formula  method  remark  static dielectric constant
Se$_{0.69}$Ge$_{0.26}$Si$_{0.05}$ glass  r2SCAN meta-GGA  a learned potential made the glass  7.966
Ta$_{0.51}$Ga$_{0.49}$O$_{2.01}$ glass  r2SCAN meta-GGA  a learned potential made the glass  13.181
aluminum silicon boron magnesium oxynitride glass (Al$_{0.44}$Si$_{0.26}$B$_{0.18}$Mg$_{0.12}$O$_{1.389}$N$_{0.121}$)  r2SCAN meta-GGA  a learned potential made the glass  6.937
Al$_{0.57}$Si$_{0.19}$Lu$_{0.15}$Ba$_{0.09}$O$_{1.55}$ glass  r2SCAN meta-GGA  a learned potential made the glass  8.393
Se$_{0.73}$Ge$_{0.27}$ glass  r2SCAN meta-GGA  a learned potential made the glass  7.708
Ba$_{0.37}$Zr$_{0.32}$La$_{0.31}$O$_{1.48}$ glass  r2SCAN meta-GGA  a learned potential made the glass  20.181
amorphous Si54Ge22Ti16B8 oxide  r2SCAN meta-GGA  a learned potential made the glass  5.296
Ba$_{0.35}$B$_{0.33}$Al$_{0.32}$O$_{1.32}$ glass  r2SCAN meta-GGA  a learned potential made the glass  9.765
amorphous La55Hf27Zr18 oxide  r2SCAN meta-GGA  a learned potential made the glass  23.330
Si$_{0.55}$K$_{0.23}$Mg$_{0.22}$O$_{1.44}$ glass  r2SCAN meta-GGA  a learned potential made the glass  6.206
Al$_{0.6}$La$_{0.34}$Ta$_{0.06}$O$_{1.56}$ glass  r2SCAN meta-GGA  a learned potential made the glass  14.667
silicon boron yttrium oxynitride glass (Si$_{0.51}$B$_{0.34}$Y$_{0.15}$O$_{0.685}$N$_{0.713}$)  r2SCAN meta-GGA  a learned potential made the glass  8.177